Computed values

W2NiRhB2 [Pmn21, no. 31] / DFT-r2SCAN / total magnetic moment per atom 0.0 Bohr magnetons per atom
CuBe2AlTe4 [I-42m] / r2SCAN+rVV10 / total magnetic moment per atom 0.0 Bohr magnetons per atom
Cs3Ir8O16 [C2/m, no. 12] / DFT-r2SCAN (remark: the magnetic order is undecided) / total magnetic moment per atom 0.0 Bohr magnetons per atom
Ca2AgZn3As4 [P-3m1, no. 164] / DFT-r2SCAN / total magnetic moment per atom 0.0 Bohr magnetons per atom